Formula, Symmetry, Case, Functional, Result, experimental value
RbSbF₆, "R3̄, #148", -, r²SCAN, ρ 4.14 g cm⁻³; ΔE vs. competing phases -272 meV per atom; cohesive energy Ec 3.86 eV/atom, -
lanthanum palladium silicide (LaPdSi₃), "I4mm, #107", -, r²SCAN, ρ 5.95 g cm⁻³; ΔE vs. competing phases 5 meV per atom; cohesive energy Ec 5.13 eV/atom; total density of states (TDOS) at EF 0.25 per eV per atom, -
CuBe₂O₂F, "Cmc2₁, #36", -, r²SCAN, ρ 4.33 g cm⁻³; ΔE vs. competing phases 195 meV per atom; cohesive energy Ec 5.31 eV/atom, -
β-MgPd₃, "Pm3̄m, #221", -, r²SCAN, ρ 9.39 g cm⁻³; ΔE vs. competing phases 8 meV per atom; cohesive energy Ec 3.96 eV/atom; total density of states (TDOS) at EF 0.90 per eV per atom, -
Sr₂ClF₃, "P3̄m1, #164", -, r²SCAN, ρ 4.24 g cm⁻³; ΔE vs. competing phases 63 meV per atom; cohesive energy Ec 5.10 eV/atom, -
K₂VO₂(PO₄), "P2₁/c, #14", -, r²SCAN, ρ 2.63 g cm⁻³; ΔE vs. competing phases -17 meV per atom; cohesive energy Ec 5.19 eV/atom, -
Na3IrF6, P21/c, -, r²SCAN, ρ 4.92 g cm⁻³; ΔE vs. competing phases 4 meV per atom; cohesive energy Ec 4.03 eV/atom, -
chalcopyrite CuInSe₂, -, -, r2SCAN+rVV10, ρ 5.77 g cm⁻³; ΔE vs. competing phases -32 meV per atom; cohesive energy Ec 3.58 eV/atom, "density = 5.77 g/cm³ (chalcopyrite), cohesive energy = 3.239 eV per atom (heat of atomization)"
lead tin oxide (PbSn₂O₆), "P4₂/mnm, #136", -, r2SCAN+rVV10, ρ 7.91 g cm⁻³; ΔE vs. competing phases 10 meV per atom; cohesive energy Ec 4.65 eV/atom, -
Ba3GeO, Pnma, -, r2SCAN+rVV10, ρ 5.45 g cm⁻³; ΔE vs. competing phases -34 meV per atom; cohesive energy Ec 4.28 eV/atom, -
LaRu intermetallic, "Pm3̄m, #221", spin polarization neglected, GGA-PBE, ρ 8.82 g cm⁻³; cohesive energy Ec 5.51 eV/atom; total density of states (TDOS) at EF 0.75 per eV per atom, -
K6CuAsO2, C2/m, -, r2SCAN+rVV10, ρ 2.61 g cm⁻³; ΔE vs. competing phases 13 meV per atom; cohesive energy Ec 2.75 eV/atom, -
strontium iridium boride (SrIr₃B), "Pm3̄m, #221", -, r2SCAN+rVV10, ρ 14.68 g cm⁻³; cohesive energy Ec 6.34 eV/atom; total density of states (TDOS) at EF 0.402 per eV per atom, -
Ba2CuO2I, R-3m, -, r2SCAN+rVV10, ρ 5.03 g cm⁻³; ΔE vs. competing phases 8 meV per atom; cohesive energy Ec 4.78 eV/atom, -
chromium molybdenum oxide (CrMoO₆), "Imm2, #44", -, r2SCAN+U, ρ 3.27 g cm⁻³, -
normal spinel MgAl₂O₄, -, -, GGA-PBEsol, ρ 3.55 g cm⁻³, "density = 3.6 g/cm³ (spinel, 298 K)"
gold scandium oxide (Au₃ScO₆), "P3̄m1, #164", -, r2SCAN+rVV10, ρ 9.07 g cm⁻³; cohesive energy Ec 4.33 eV/atom, -
cobalt tin tantalum sulfide (CoSn₂TaS₈), "Pm, #6", -, r2SCAN+rVV10, ρ 4.90 g cm⁻³; ΔE vs. competing phases 40 meV per atom; cohesive energy Ec 4.39 eV/atom, -
V₃Pt intermetallic, "P4/mmm, #123", -, GGA-PBE, ρ 10.36 g cm⁻³; cohesive energy Ec 5.71 eV/atom; total density of states (TDOS) at EF 1.23 per eV per atom, -
SrZrPt₂ intermetallic, "Pmmn, #59", spin polarization neglected, r2SCAN+rVV10, ρ 10.55 g cm⁻³; cohesive energy Ec 5.95 eV/atom; total density of states (TDOS) at EF 0.606 per eV per atom, -
Be2SiO4, P21/c, -, r²SCAN, ρ 2.95 g cm⁻³; ΔE vs. competing phases 45 meV per atom; cohesive energy Ec 6.34 eV/atom, "Be2SiO4 (phenacite, R-3): density = 3 g/cm³"
Ag2Au3SeS4, C2/m, -, r²SCAN, ρ 7.61 g cm⁻³; ΔE vs. competing phases 10 meV per atom; cohesive energy Ec 3.15 eV/atom, -
lithium rhodium oxide (LiRhO₂), "Fd3̄m, #227", -, r²SCAN, ρ 6.18 g cm⁻³; ΔE vs. competing phases 8 meV per atom; cohesive energy Ec 4.59 eV/atom, -
NaSrMgAg, P4/nmm, -, GGA-PBEsol, ρ 3.37 g cm⁻³; total density of states (TDOS) at EF 0.58 per eV per atom, -
CaGeCl₄, "P2/c, #13", -, vdW-DF-cx, ρ 2.68 g cm⁻³; ΔE vs. competing phases 25 meV per atom, -
magnesium platinum oxide (Mg₂PtO₄), "Imma, #74", -, r²SCAN, ρ 6.60 g cm⁻³; ΔE vs. competing phases 11 meV per atom; cohesive energy Ec 4.92 eV/atom, -
MgPt₈Ag intermetallic, "Pm, #6", -, GGA-PBE, ρ 17.84 g cm⁻³; ΔE vs. competing phases 46 meV per atom; cohesive energy Ec 5.06 eV/atom; total density of states (TDOS) at EF 1.07 per eV per atom, -
thorium ruthenium boride (ThRu₃B₂), "P6/mmm, #191", -, r²SCAN, ρ 11.41 g cm⁻³; ΔE vs. competing phases 19 meV per atom; cohesive energy Ec 6.73 eV/atom; total density of states (TDOS) at EF 0.65 per eV per atom, -
calcium mercury oxide (CaHgO₂), "R3̄m, #166", -, r²SCAN, ρ 6.56 g cm⁻³; ΔE vs. competing phases -110 meV per atom; cohesive energy Ec 3.98 eV/atom, -
BaCa2(CO3)2F2, Cmcm, -, r²SCAN, ρ 3.63 g cm⁻³; ΔE vs. competing phases -1 meV per atom; cohesive energy Ec 5.96 eV/atom, density = 3.62 g/cm³ (podlesnoite)
thulium copper indium nitride (Tm₃Cu₃In₃N), "P6̄, #174", -, r²SCAN, ρ 9.31 g cm⁻³; total density of states (TDOS) at EF 0.435 per eV per atom, -
ZnAl₂Se₃S, "R3̄m, #166", -, r2SCAN+rVV10, ρ 4.57 g cm⁻³; ΔE vs. competing phases 30 meV per atom; cohesive energy Ec 3.91 eV/atom, -